[PBEsol] PbSnCo [Ima2]: transverse wave speed c_T in a polycrystalline solid = 2.050 km/s, Debye temperature from elastic constants = 255.6 K
[HISS] Ga4LaSr [I-4m2]: calculated band gap E_g = 0.00 eV
[MS0] Ti3O [R-3c]: E_form = -1.47 eV per atom
[r²SCAN] TiNb2Mg [P4/mmm], on the lattice of MgZr2Ti: electronic density of states near the Fermi level (within about 0.2 eV) = 1.433 states/eV per atom, average Fermi velocity = 1.955 10⁵ m/s